Simulation summary

Compound & Symmetry & Functional & Heat of formation [eV per atom] \\
\hline
tetragonal Lu6 O2 Pb3 & I4/mmm & PBEsol & -1.36 \\